Computed values

interstitial oxygen in amorphous indium zinc oxide (In:Zn = 1:1), site forming a peroxide in charge state 0, one O bonded to Zn (1.96 Å) and In (2.13 Å), the other to Zn (1.92 Å) and In (2.35 Å) by r2SCAN meta-GGA (remark: a learned potential made the glass; not checked against measurements, and a related check on crystals missed; the RPA puts such levels lower in energy; one site in one model) → (0/2−) charge transition level below the CBM 0.61 eV
F-Si(100)(2×1) with one Si-F bond on each dimer atom, one impact of a neutral 25 eV Ar atom, incident along the normal, aimed at a point 0.1 Å from the middle of the widest gap between the top atoms, on a line that passes 1.89 Å from Si 1.2 Å below the top and 0.15 Å from Si 2.5 Å below the top, slab at 0 K by r²SCAN molecular dynamics (remark: one trajectory, not a mean) → minimum projectile–F separation during the impact 2.71 angstrom, minimum projectile–Si separation during the impact 1.61 angstrom, maximum E_recoil over all Si atoms of the slab 11.71 eV, maximum E_recoil over all F atoms of the slab 0.31 eV
non-crystalline SiO₂, one triplet O2 molecule, static, min.-energy site, 1 cell, d(center–nearest atom) = 2.94 Å in pristine glass, min. contact d(O···O) = 2.97 Å by r²SCAN+rVV10 (remark: a learned potential made the glass; the search can miss sites where the gas takes an electron or reacts) → highest harmonic vibrational wavenumber of the guest in the rigid glass 1640 cm⁻¹, 2nd highest harmonic frequency of the guest (host atoms fixed) 100 cm⁻¹, 3rd highest harmonic normal-mode frequency of the gas species with the glass network fixed 100 cm⁻¹, 4th highest guest harmonic frequency in the frozen-host approximation 70 cm⁻¹, 5th highest guest harmonic frequency in the frozen-host approximation 50 cm⁻¹, 6th highest guest harmonic frequency in the frozen-host approximation 40 cm⁻¹
amorphous InGaZnO₄ (a-InGaZnO₄), O atom (bonded to 2 In and 1 Zn; 3.42 Å from the defect) at interstitial H (charge -1; as H on metal; nearest metals Zn at 1.8 Å, In at 2.0 Å, Ga at 2.8 Å, Ga at 3.1 Å and In at 3.2 Å) by HSE06 on r²SCAN geometries (remark: such values missed their lab check; a learned potential made the glass; usually not the lowest form at this charge) → C_Q(¹⁷O) 3.20 MHz
gas-phase dissociative ionization e⁻ + SiF(NHMe) → SiF + NHMe⁺ (rearranged) + 2 e⁻ by ωB97M-V//ωB97X-D3(BJ) (remark: not checked against measurements) → thermochemical threshold Eth(0 K) 10.38 eV
isolated slab with 2 metal-atom layers built from bulk P42/nmc Hf₀.₅Zr₀.₅O₂ in the (101) orientation, cations ordered in alternating Hf and Zr planes, 4 H₂O added to each face of the 45 Å² surface cell, Miller indices for a 3.6 × 3.6 × 5.2 Å cell by r²SCAN+rVV10 (remark: not checked against measurements) → cation interlayer relaxation Δd_1,2 vs. bulk (counted from the surface inward, top and bottom averaged) 3.9 %
NiAs-type ScTe, r²SCAN geometry by DFT (PBEsol) (remark: without dispersion, so weakly bound layers or chains may lie too far apart) → mean Fermi velocity vF 3.59 ×10⁵ m/s
amorphous In-Ga-Zn oxide (In:Ga:Zn = 3:2:1), In atom (bonded to 5 O; to 6 O without the defect; 3.33 Å from the defect) at interstitial H (charge -1; as a hydroxyl; nearest metals Zn at 2.5 Å, Ga at 2.5 Å, In at 2.7 Å, In at 2.8 Å and Ga at 3.0 Å) by r2SCAN meta-GGA (remark: not checked against measurements; a learned potential made the glass; metals trap two of the electrons, and in HSE06 such forms are almost never as stable as charge +1; without the cell's charged background, about 0.2 eV higher per unit of positive charge; with the core hole its sign may differ) → initial-state indium 1s core-electron binding energy minus its mean value in the film without defects 0.03 eV, change in the atom's initial-state In 1s binding energy on introducing the defect 0.47 eV
2H-WSe₂ (#194), Ti at an interstitial site by HSE06 hybrid DFT (remark: a lower state may be missing; a less sure level; may be too deep; less sure for a partly filled d or f shell; this method missed its lab check) → (+/0) charge transition level above the VBM 1.45 eV, (+/0) charge transition level below the CBM 0.07 eV
clean NiSi(010) slab (Miller indices referred to the Pnma cell with b shortest), surface Si atom (bonded to 4 Ni and Si, and to Cl of the adsorbate; 0.1 Å above the adsorbate-free surface's top heavy atom) beside reacted PCl3 (split into Cl2P (on Ni and Si) and Cl (on Si)), 0.89 nm⁻² coverage by r²SCAN on r²SCAN+rVV10 geometries (remark: the thin slab distorts; the surface is metastable, as it has a lower form; other products may be lower) → ground-state q_Bader(Si) 0.90 e, atoms-in-molecules (AIM) charge on Si with the core vacancy present and its charge counted 0.11 e
dissociation of adsorbed H₂O₂ into 2 adsorbed OH on Rh(111) by optB88-vdW//rev-vdW-DF2 (remark: the same calculation in rev-vdW-DF2 missed its lab check; the saddle is mainly another motion than the bond's breaking) → ETS − EIS, with the adsorbed reactant as initial state 0.03 eV, apparent activation energy relative to the gas-phase reactant -0.62 eV
the gas-phase dissociative ionization e⁻ + InCl2(OPh) → InCl2⁺ + OPh + 2 e⁻ by r²SCAN-D4//ωB97X-D3(BJ) (remark: not checked against measurements) → thermochemical threshold Eth(0 K) 10.26 eV